Simulation summary

Calculations on Sc2InGaN4 in I4/mmm with LAK (remark: doubtful: it includes the strain energy of another functional's geometry) yield an energy of mixing from ScInN2 and ScGaN2 in the P4/mmm structure of 2.436 meV/atom.

With PBE, we obtain for Sc3In2GaN6 in C2/m (remark: doubtful: the cell and its end members may not have kept one structure) an energy of mixing from ScInN2 and ScGaN2 in the P4/mmm structure of 3.268 meV/atom.